We ran optB88-vdW on BaAgHgGa₃ (P6₃/mmc, #194) (remark: doubtful: it includes the strain energy of another functional's geometry) and found that its enthalpy of mixing ΔH_mix from the P6/mmm end members BaAg₂Ga₃ and BaHg₂Ga₃ is 7.850 meV/atom.

We ran PBEsol on Ba2Ag3HgGa6 (P-6m2) (remark: doubtful) and found that its enthalpy of mixing ΔH_mix from the P6/mmm end members BaAg₂Ga₃ and BaHg₂Ga₃ is -2.295 meV/atom.